Calculated properties

2×1-reconstructed Si(001), otherwise H-terminated, reaction CH3* + H* → CH4(g) (recombinative desorption) at neighbouring atoms of two dimers in one row (Si-CH3 and Si-H), in-plane supercell area 2.36 nm² | r2SCAN+rVV10 (remark: not checked against measurements; a state with two lone dangling bonds may have a lower, spin-polarized form) | ΔE_rxn (separated products) 2.08 eV | ΔE_rxn (adsorbed products, before desorption) 1.98 eV | E_des (product) 0.11 eV
reaction AlCpI* → Al(Cp)* + I* on Al/Ni-terminated NiAl(110) | r2SCAN+rVV10//rev-vdW-DF2 (remark: this method puts whole depositions too far uphill) | energy change of the surface reaction, each species adsorbed on its own -0.73 eV
Ti(NH3)F2(ads) → TiF2(ads) + NH3(ads) on mixed-terminated (N/Ti) TiN(100) | rev-vdW-DF2 (remark: this method puts whole depositions too far uphill) | energy change of the surface reaction, each species adsorbed on its own 0.16 eV
H-covered Si(001)-2×1, reaction H* + H* → H2(g) (recombinative desorption) at facing atoms of two dimer rows (Ge-H and Ge-H), 2.36 nm² cell | HSE06-D3(BJ)//r2SCAN+rVV10 (remark: not checked against measurements; the path was followed in a higher electronic state) | ΔE_rxn (adsorbed products, before desorption) 1.74 eV | E_des (product) 0.07 eV
surface decomposition of AlH(CH3)Cl* to Al(CH3)Cl* + H* on the Al termination of Al3Ti(110) | r2SCAN+rVV10//rev-vdW-DF2 (remark: this method puts whole depositions too far uphill) | energy change of the surface reaction, each species adsorbed on its own 0.01 eV
elementary step *MoCl5 + *AlH3 → *AlH3Cl + *MoCl4 on the Mo(110) surface | RPBE//rev-vdW-DF2 (remark: this method puts whole depositions too far uphill; a bond is so stretched that an adsorbate may be little more than its pieces) | energy change of the surface reaction, each species adsorbed on its own -1.10 eV
reaction Ru(dmpd)* → Ru* + dmpd* on Ru(10-15), dmpd: 2,4-dimethylpentadienyl | RPBE//rev-vdW-DF2 (remark: this method puts whole depositions too far uphill) | energy change of the surface reaction, each species adsorbed on its own -0.23 eV
hydroxylated m-ZrO2(-111) (4.5 bridging OH nm⁻²), reaction O-Zr(C5H5)(NMe2)2* → O-Zr(C5H5)(NMeCH2)* + HNMe2 (hydrogen transfer between ligands; following O-H* + ZrCp(NMe2)3 → O-Zr(C5H5)(NMe2)2* + HNMe2; the grafted Zr is bonded to two O of the surface), in-plane supercell area 1.33 nm² | ωB97M-V//r2SCAN+rVV10 (remark: not checked against measurements) | ΔE_rxn (separated products) 2.47 eV | reaction energy to separated products at the most favourable site found 1.97 eV | ΔE_rxn (adsorbed products, before desorption) 1.78 eV | E_des (product) 0.69 eV
elementary step CH3F* + * → CH3* + F* on Ir(211) | rev-vdW-DF2 (remark: not checked against measurements) | energy change of the surface reaction, each species adsorbed on its own -1.38 eV
SiH4 + Br → SiH3 + HBr reaction with all species adsorbed on W(110) | RPBE//rev-vdW-DF2 (remark: not checked against measurements) | energy change of the surface reaction, each species adsorbed on its own 1.98 eV
NH2/NH-terminated β-Si3N4(0001) (6.0 and 6.0 nm⁻², respectively), etch step (*N)2SiF2 + H2O(g) → (*N)SiF2(OH) + *NH (H2O breaking the Si-N back bond; once the site has reacted with 1 HF; the site also has a dative bond to *NH2), 1.50 nm² slab cell | HSE06-D3(BJ)//r2SCAN+rVV10 (remark: not checked against measurements; other bonds change too) | ΔE_rxn (separated reactants → product, most favourable site found) -1.12 eV
amorphous SiO2 with 4.1 OH per nm², reaction O-[C8H11O2Si]* + Ru(EtCp)2 → O-Ru(EtCp)* + [C8H11O2Si]EtCp (Ru(EtCp)2 = bis(ethylcyclopentadienyl)ruthenium) at a full inhibitor layer of trimethoxy(phenyl)silane (bound by SiPh(OMe)3 + H* → SiC8H11O2* + CH4O; 2.1 per nm²), 1.45 nm² cell | optB88-vdW//r2SCAN+rVV10 (remark: not checked against measurements; one patch of a glass that a learned potential made; the separated products may be too high; the slab has a lower form) | overall reaction energy, separated reactants to separated products 3.45 eV
amorphous HfO2 with 6.7 OH/nm², reaction [C4H9S]* + Hf(OtBu)4 → OtBu* + [C4H9S]Hf(OtBu)3 (Hf(OtBu)4 = tetrakis(tert-butoxo)hafnium) at a full inhibitor layer of butanethiol (bound by BuSH + OH* → C4H9S* + H2O; 3.3 per nm²), in-plane cell area 1.19 nm² | r2SCAN+rVV10 (remark: not checked against measurements; one patch of a glass that a learned potential made; the separated products may be too high) | overall reaction energy, separated reactants to separated products 0.29 eV
reaction Hacac* → acac* + H* on Ni/Si-terminated NiSi(111), Hacac: acetylacetone (enol), acac: acetylacetonate | rev-vdW-DF2 (remark: not checked against measurements) | energy change of the surface reaction, each species adsorbed on its own -1.12 eV
CH2C(O)CHCCHCH + O → CH2C(O)CHCCHC + OH reaction with all species adsorbed on Rh(111) | optB88-vdW//rev-vdW-DF2 (remark: not checked against measurements) | energy change of the surface reaction, each species adsorbed on its own 0.36 eV
the reaction AlF* → Al* + F* on Al-terminated Al3Ta(110) | r2SCAN+rVV10//rev-vdW-DF2 (remark: this method puts whole depositions too far uphill) | energy change of the surface reaction, each species adsorbed on its own -0.21 eV
surface decomposition of SiBrCl* to SiCl* + Br* on the Si termination of TiSi2(111) in the C54 phase | r2SCAN+rVV10//rev-vdW-DF2 (remark: not checked against measurements) | energy change of the surface reaction, each species adsorbed on its own 0.05 eV
reaction (EtCp)* → cyclo[C(CHCH3)CHCHCHCH]* + H* on Al/Ir-terminated IrAl(110) | RPBE//rev-vdW-DF2 (remark: not checked against measurements) | energy change of the surface reaction, each species adsorbed on its own -0.27 eV
non-crystalline CaMgSi2O6, reaction Mg-O + H2O → Mg-OH + H-O of one molecule with one Mg-O bond, at one 2.1 Å bond picked for a low transition state, with the attacked Mg bonded to 4 O, and the leaving O to 1 Si, 1 Mg and 2 Ca at angles of 92°, 97° and 110° to the bond | rev-vdW-DF2 on r2SCAN+rVV10 geometries (remark: the same calculation in r2SCAN+rVV10 missed its lab check on reaction energies; a learned potential made the glass; other bonds change too; the search is unsure in glasses with a metal; the molecule falls apart with next to no barrier; includes a lasting rearrangement of the glass) | net reaction energy E_rxn (reference: molecule in vacuum and empty glass matrix, negative values favorable) -0.56 eV
hydrogen transfer from adsorbed SiH3CH3 to the Si-terminated TiSi(210) surface (b < c < a setting) to form adsorbed SiH2CH3 | rev-vdW-DF2 (remark: not checked against measurements) | energy change of the surface reaction, each species adsorbed on its own -0.16 eV
amorphous Al2O3 with 7.2 OH/nm², reaction O-H* + WCl5 → O-WCl4* + HCl at a full inhibitor layer of acetic acid (bound by AcOH + OH* → C2H3O2* + H2O; 5.4 per nm²), in-plane cell area 1.11 nm² | HSE06-D3(BJ)//r2SCAN+rVV10 (remark: not checked against measurements; a surface atom is drawn up, over an unknown barrier; one patch of a glass that a learned potential made; other bonds change too; the reference layer relaxed to a lower form; the slab has a lower form) | overall reaction energy, separated reactants to separated products 0.66 eV
surface decomposition of (CH3)3CN* to CH3C(CH3)CH3* + N* on the Si termination of tetragonal-phase WSi2(112) | rev-vdW-DF2 (remark: not checked against measurements) | energy change of the surface reaction, each species adsorbed on its own -0.66 eV
the reaction CH3CH(CH3)NCHC* → CH3C(CH3)NCHC* + H* on Si-terminated NiSi2(111) | RPBE//rev-vdW-DF2 (remark: not checked against measurements) | energy change of the surface reaction, each species adsorbed on its own 0.88 eV
the reaction COOH* → CO2* + H* on Si-terminated hexagonal MoSi2(10-11) | optB88-vdW//rev-vdW-DF2 (remark: not checked against measurements; the surface itself rearranges) | energy change of the surface reaction, each species adsorbed on its own -0.27 eV
clean Cu(111), reaction AcOH → OAc* + H* (by O-H scission; AcOH = acetic acid), in-plane cell area 0.88 nm² | RPBE//r2SCAN+rVV10 (remark: not checked against measurements) | reaction energy to the adsorbed products, relative to the separated reactants 0.12 eV
the reaction SiClCH3* → CH3* + SiCl* on Si-terminated TaSi2(10-12) | r2SCAN+rVV10//rev-vdW-DF2 (remark: not checked against measurements) | energy change of the surface reaction, each species adsorbed on its own -0.43 eV
CHNH(a) → CH(a) + NH(a), θ-CuAl2(001), Al termination | RPBE//rev-vdW-DF2 (remark: not checked against measurements) | energy change of the surface reaction, each species adsorbed on its own -1.42 eV
the reaction Al(acac)(CH3)* → Al(CH3)* + acac* on Ni(111), acac: acetylacetonate | rev-vdW-DF2 (remark: this method puts whole depositions too far uphill) | energy change of the surface reaction, each species adsorbed on its own 0.92 eV
Si44N62H26 model of a-SiN:H with 20% hydrogen content, reaction Si-H + H2O → Si-OH + H2 of one molecule with one Si-H bond, at one 1.48 Å Si–H bond selected for a low transition-state energy, attacked Si coordinated by 1 H and 3 N, leaving H by 1 Si | r2SCAN+rVV10 (remark: this method missed its lab check on reaction energies; the glass is a bond-switching model) | reaction energy ΔE (from the isolated molecule and bare glass, byproduct released as gas, negative if favorable) -1.25 eV
the reaction Co(CO)2* → Co(CO)* + CO* on Co(0001) | rev-vdW-DF2 (remark: this method puts whole depositions too far uphill) | energy change of the surface reaction, each species adsorbed on its own 0.17 eV
reaction RhCl* + H* → Rh* + HCl* on Si-terminated MnP-type RhSi(011) (axes b < a < c) | r2SCAN+rVV10//rev-vdW-DF2 (remark: this method puts whole depositions too far uphill) | energy change of the surface reaction, each species adsorbed on its own 1.54 eV
surface decomposition of SiH3Cl* to SiH3* + Cl* on the Si termination of Mo5Si3(110) | r2SCAN+rVV10//rev-vdW-DF2 (remark: not checked against measurements) | energy change of the surface reaction, each species adsorbed on its own -0.84 eV